PBEsol + Boltzmann transport with a constant mean free path predicts that Lu5Ge3 (P63/mcm) (r2SCAN structure) (remark: the same calculation in r2SCAN missed its lab check) has an apparent carrier density from the size of the mean Hall coefficient at 295 K of 0.498 ×10²² cm⁻³ and a Hall mobility at 295 K per nm of mean free path of 3.42 cm²/(V s).

LAK + Boltzmann transport with a constant mean free path gives Re3Ge7 (Cmcm) (r2SCAN structure, axes a < b < c) (remark: the same calculation in r2SCAN missed its lab check; so anisotropic that a polycrystal's value can lie far from the mean) an apparent carrier density from the size of the mean Hall coefficient at 295 K of 0.239 ×10²² cm⁻³ and a Hall mobility at 295 K per nm of mean free path of 3.32 cm²/(V s).

HSE06 + Boltzmann transport with a constant mean free path predicts that LiMgPdSn (F-43m) (r2SCAN structure) (remark: the same calculation in r2SCAN missed its lab check) has an apparent carrier density from the size of the mean Hall coefficient at 295 K of 2.45 ×10²² cm⁻³ and a Hall mobility at 295 K per nm of mean free path of 2.12 cm²/(V s).

r2SCAN with spin–orbit coupling + Boltzmann transport with a constant mean free path predicts that Nb7Ru6B8 (P6/m) (r2SCAN structure) (remark: the same calculation in r2SCAN missed its lab check; so anisotropic that a polycrystal's value can lie far from the mean) has an apparent carrier density from the size of the mean Hall coefficient at 295 K of 2.53 ×10²² cm⁻³ and a Hall mobility at 295 K per nm of mean free path of 1.04 cm²/(V s).